Q: What does HSE06 give for monoclinic CdPb5Se6 [C2/m]?
A: The mass per unit volume is 7.926 g cm⁻³, the mean NN distance is 2.953 Å, the lattice parameter a is 7.475 Å, the b-axis lattice constant is 12.89 Å, the c lattice constant is 7.487 Å and the β (conventional cell) is 109.6 deg.